Calculated properties

compound & space group & functional & remark & result \\
\hline
tetragonal CuRhMnMg & I$\bar{4}$m2 & r2SCAN meta-GGA & - & unscreened plasma energy of free electrons 3.48 eV; least unscreened plasma energy over polarisations 3.29 eV; lowest plasmon 11.95 eV; plasmonic quality −ε1/ε2 at 633 nm 0.31; sunlight absorbed by an opaque piece 37 %; daylight through a 10 nm film 22 % \\
hexagonal Cs$_3$Ba$_4$C$_3$O$_9$F$_5$ & P6$_3$mc & HSE06 hybrid DFT & - & calculated least direct gap 6.74 eV; calculated band gap with spin-orbit coupling 6.74 eV \\
SmAsO4 & I41/amd & r2SCAN shifted to the HSE06 gap & 4f levels left out & onset of direct absorption at 1 per μm 6.39 eV; calculated onset above band gap 0.31 eV; onset of direct absorption at 10 per μm 7.19 eV; direct absorption at 589 nm 0.00 per μm; efficiency of an ideal solar cell 0.5 μm thick by direct absorption 0.0 % \\
tetragonal Ga$_2$Co$_2$Sr & I4/mmm & r2SCAN meta-GGA & - & plasma frequency 0.75 eV; rms Fermi velocity 2.38 ×10⁵ m/s; resistivity times mean free path 215 ×10⁻¹⁶ Ω m²; lowest plasma frequency 0.62 eV; highest plasma frequency 0.81 eV; resistivity times mean free path along best axis 186 ×10⁻¹⁶ Ω m² \\
tetragonal Al$_5$Mn$_2$Zr & I4/mmm & r2SCAN meta-GGA & - & states at the Fermi level 0.32 per eV per atom \\
orthorhombic WSrON$_2$ & Pca2$_1$ & r2SCAN meta-GGA & - & hole mass (along c) 0.78 m_e; hole mass (along a) 3.1 m_e; hole mass (along b) 3.4 m_e \\
orthorhombic CaBa$_3$Sb$_2$ & Immm & r2SCAN+rVV10 & - & mean Bader basin volume (Ba) 34.2 Å³; mean Bader basin volume (Ca) 23.1 Å³; mean Bader basin volume (Sb) 58.0 Å³ \\
orthorhombic ScCuBaTe$_2$S & Cmcm & r2SCAN+rVV10 shifted to the HSE06 gap & - & refractive index at long wavelengths 2.91; electronic permittivity 8.50; refractive index at 589 nm 3.35; birefringence at long wavelengths 0.136; birefringence at 589 nm 0.161; onset of direct absorption at 1 per μm 1.51 eV \\
orthorhombic CoHfSi & Pnma & r2SCAN meta-GGA & - & sizes of spin moments (with spin-orbit coupling, Co) 0.80 μB; net spin moment (with spin-orbit coupling) 0.82 μB per formula unit \\
Sr7Ir4O15 & P21 & r2SCAN meta-GGA & - & magnetic moment 0.00 μB/atom \\
orthorhombic Pd$_3$Y$_6$La & Cmc2$_1$ & r2SCAN meta-GGA & - & electrons per atom (filled shells, La 5d) 2.4; band centre from the Fermi level (filled shells, La 5d) -1.40 eV; electrons per atom (filled shells, La 4f) 0.1; band centre from the Fermi level (filled shells, La 4f) -1.48 eV; electrons per atom (filled shells, Y 4d) 1.9; band centre from the Fermi level (filled shells, Y 4d) -1.55 eV \\
cubic Ir$_3$Co & Pm$\bar{3}$m & r2SCAN meta-GGA & - & unscreened plasma energy of free electrons 5.56 eV; plasmonic quality −ε1/ε2 at 633 nm 0.71; sunlight absorbed by an opaque piece 22 %; daylight through a 10 nm film 10 %; mean interband ε2 from 800 to 2500 nm 107 \\